a-InGaZnO4 obtained at a quenching rate of 3 K ps⁻¹, Zn atom (bonded to 4 O; 3.95 Å from the defect) at an O vacancy holding one H (charge +1; as H on metal; the missing O was bonded to 2 Ga and 2 Zn; nearest metals Zn at 1.6 Å, Zn at 2.2 Å, Ga at 2.3 Å, Ga at 2.6 Å and Ga at 3.5 Å) / DFT-r2SCAN (remark: not checked against measurements; a learned potential made the glass; without the cell's charged background, about 0.2 eV higher per unit of positive charge; with the core hole its sign may differ) / initial-state Zn 1s binding-energy shift (relative to its element's mean in the defect-free film): -0.46 eV / initial-state Zn 1s binding-energy shift (relative to the same atom without the defect): -0.16 eV